Calculated properties

Compound	Space group	System	Functional	Ionisation energy [eV]
O3-type CrNaS₂(112̄0) surface	R3̄m, #166	5.3 Å thick film	DFT (r2SCAN)	4.10